First-principles data

InGaZnO₄ with an amorphous structure, O atom (of a hydroxyl; neighbours Ga at 1.88 Å (which has 4 O), Zn at 2.27 Å (5 O); H at 0.983 Å; 0.98 Å from the defect) at interstitial H (charge -1; as a hydroxyl; nearest metals Zn at 2.2 Å, Ga at 2.4 Å, Ga at 2.6 Å, In at 2.7 Å and Ga at 3.1 Å) / r²SCAN ΔSCF (remark: a learned potential made the glass; the structure isn't a minimum in HSE06; metals trap two of the electrons, and in HSE06 such forms are almost never as stable as charge +1; includes a lasting rearrangement of the glass; without the cell's charged background, about 0.2 eV higher per unit of positive charge) / core-level O 1s binding-energy shift (relative to its element's mean in the defect-free film) 1.19 eV
OH-terminated α-cristobalite SiO₂(101) bearing 4.9 single Si–OH groups per square nanometer, O atom (in a molecule with no bond to the surface; bonded to H and O; accepting an H bond from O, donating an H bond to O) of intact adsorbed H2O2, coverage 0.61 per nm² / PBEsol ΔSCF on r²SCAN+rVV10 geometries (remark: not checked against measurements; less sure, as electrons probably drifted into a level that the hole pulls down) / core-level O 1s binding-energy shift (relative to O bonded to H and O in gaseous H2O2) -0.62 eV
amorphous In-Ga-Zn oxide (In:Ga:Zn = 5:1:6), O atom (neighbours Zn at 1.93 Å (which has 4 O), In at 2.07 Å (5 O), In at 2.12 Å (5 O)), defect-free, quenched sample 4 / HSE06 ΔSCF on r²SCAN geometries (remark: not checked against measurements; a learned potential made the glass) / core-level O 1s binding-energy shift (relative to its element's mean in the defect-free film) -0.14 eV
a-Al₂O₃ (7.2 F/nm²), O atom (bonded to C, and to Al of the surface) of intact adsorbed CoCp(CO)2, coverage 0.90 per nm² / HSE06 ΔSCF on r²SCAN+rVV10 geometries (remark: not checked against measurements; one small patch, and a learned potential made the glass; the surface is metastable, as it has a lower form; a bond of the surface opens) / core-level O 1s binding-energy shift (relative to O bonded to C in gaseous CoCp(CO)2) 1.02 eV
amorphous InGaZnO_x (In/Ga/Zn molar ratio 1/3/6), O atom (of a hydroxyl; neighbours Zn at 1.97 Å (which has 4 O), In at 2.15 Å (5 O); H at 0.970 Å; 0.97 Å from the defect) at interstitial H (charge +1; as a hydroxyl; nearest metals Zn at 2.5 Å, In at 2.5 Å, Zn at 2.8 Å, In at 2.8 Å and Zn at 2.8 Å) / r²SCAN ΔSCF (remark: a learned potential made the glass; without the cell's charged background, about 0.2 eV higher per unit of positive charge) / core-level O 1s binding-energy shift (relative to its element's mean in the defect-free film) 0.86 eV
HfO2/SiO2 on Si(001) (model 2), O atom (bonded to 2 Si at 1.64 to 1.65 Å with an angle of 133°; 2.6 Å into the amorphous SiO2 from the Si/SiO2 interface at the channel's upper face) in a stack / PBEsol ΔSCF on HSE06 geometries (remark: atoms' shifts narrowly missed their lab check; one small model of the interface) / core-level O 1s binding-energy shift (relative to the mean line inside the amorphous SiO2 on the channel's upper face) -0.21 eV / initial-state part of the O 1s shift (relative to the mean line inside the amorphous SiO2 on the channel's upper face) -0.13 eV / final-state (screening) part of the O 1s shift (relative to the mean line inside the amorphous SiO2 on the channel's upper face) -0.08 eV
rutile TiO₂ (P4₂/mnm), Al replacing Ti, charge -1, atom: O with 1 Al at 1.91 Å and 2 Ti at 1.92 to 1.94 Å, 1.9 Å from the defect / PBEsol ΔSCF on r²SCAN geometries (remark: such values missed their lab check) / core-level O 1s binding-energy shift (relative to the perfect crystal) 0.00 eV
TiN(001)/monoclinic HfO₂(010)/TiN(001) capacitor, O atom (bonded to 3 Hf at 1.99 to 2.15 Å; 2.6 Å from the defect's centre; 4.1 Å into the monoclinic HfO2(010) from the electrode's outer plane) at interstitial N (2.1 Å into the monoclinic HfO2(010) from the electrode's outer plane) in a stack / r²SCAN ΔSCF (remark: atoms' shifts narrowly missed their lab check; one small model of the interface; the stack has a lower, rebuilt form; includes a wider rearrangement of the stack; atoms move off their sites) / core-level O 1s binding-energy shift (relative to the same atom without the defect) -0.99 eV
Ga-Zn-O in the amorphous phase (Ga:Zn at. ratio 1:1), O atom (neighbours Ga at 1.80 Å (which has 4 O), Zn at 1.94 Å (5 O), Zn at 1.96 Å (4 O)), defect-free, quenched sample 2 / r²SCAN ΔSCF (remark: not checked against measurements; a learned potential made the glass) / core-level O 1s binding-energy shift (relative to its element's mean in the defect-free film) -0.32 eV
nitrided SiO2 on Si(001), O atom (bonded to 2 Si at 1.61 to 1.62 Å with an angle of 158°; 3.3 Å from the defect's centre; 0.7 Å into the amorphous SiO2 from the interface) at an N dangling bond (backed by two Si) with O in place of the N (charge 0; 1.9 Å into the amorphous SiO2 from the interface) in a stack / PBEsol ΔSCF on HSE06 geometries (remark: atoms' shifts narrowly missed their lab check; one small model of the interface) / core-level O 1s binding-energy shift (relative to the same atom without the defect) -0.15 eV / initial-state part of the O 1s shift (relative to the same atom without the defect) -0.20 eV / final-state (screening) part of the O 1s shift (relative to the same atom without the defect) 0.05 eV
cubic In₂O₃, P replacing In, charge +2, on the In site with 6 O at 2.13 to 2.23 Å, atom: O with 1 P at 1.56 Å, 1.6 Å from the defect / PBEsol ΔSCF on r²SCAN geometries (remark: such values missed their lab check) / core-level O 1s binding-energy shift (relative to the perfect crystal) 1.65 eV
hydrogen-passivated Si(100)-2×1 surface with a single H on every dimer atom, O atom (bonded to 2 Si of the surface) of reacted RuO4 (split into O2Ru (on Si) and 2 × O (on Si)), coverage 0.85 per nm² / PBEsol ΔSCF on r²SCAN+rVV10 geometries (remark: not checked against measurements; other products may be lower) / core-level O 1s binding-energy shift (relative to O bonded to Ru in gaseous RuO4) -3.55 eV
orthorhombic Hf0.5Zr0.5O2(100) on amorphous Al2O3, O atom (bonded to 2 Hf at 2.03 to 2.17 Å and 1 Zr at 2.12 Å; 5.8 Å into the orthorhombic Hf0.5Zr0.5O2 from the interface) in a stack / HSE06 ΔSCF (remark: atoms' shifts narrowly missed their lab check; one small model of the interface; the alloy is an ordered stand-in) / core-level O 1s binding-energy shift (relative to the mean line inside the orthorhombic Hf0.5Zr0.5O2) -0.19 eV
amorphous In-Ga-Zn oxide (In:Ga:Zn = 2:1:2), O atom (neighbours Ga at 1.80 Å (which has 4 O), Zn at 1.91 Å (4 O), Zn at 1.94 Å (4 O); 3.54 Å from the defect) at an O vacancy (charge +2; the missing O was bonded to 1 In and 3 Zn; nearest metals Zn at 1.8 Å, Zn at 2.7 Å, In at 3.1 Å, Zn at 3.5 Å and Ga at 3.6 Å) / HSE06 ΔSCF on r²SCAN geometries (remark: not checked against measurements; a learned potential made the glass; includes a lasting rearrangement of the glass; without the cell's charged background, about 0.2 eV higher per unit of positive charge) / core-level O 1s binding-energy shift (relative to its element's mean in the defect-free film) -0.11 eV
monoclinic HfO₂ (P2₁/c), Se replacing O, charge 0, on the O site with 3 Hf at 2.04 to 2.14 Å, atom: O with 3 Hf at 2.03 to 2.29 Å, 2.8 Å from the defect / PBEsol ΔSCF on r²SCAN geometries (remark: such values missed their lab check) / core-level O 1s binding-energy shift (relative to the same site in the perfect crystal) -0.36 eV / core-level O 1s binding-energy shift (relative to the mean over O's sites in the perfect crystal) -0.60 eV
ordered Hf₀.₅Zr₀.₅O₂ (Pc), Hf monovacancy, polar orthorhombic phase, Hf and Zr in alternate (001) planes, charge -2, atom: O with 1 O at 1.48 Å, 1 Hf at 2.13 Å and 2 Zr at 2.27 to 2.76 Å, 2.1 Å from the defect / HSE06 ΔSCF on r²SCAN geometries (remark: such values missed their lab check) / core-level O 1s binding-energy shift (relative to the same site in the perfect crystal) 1.81 eV / core-level O 1s binding-energy shift (relative to the mean over O's sites in the perfect crystal) 1.57 eV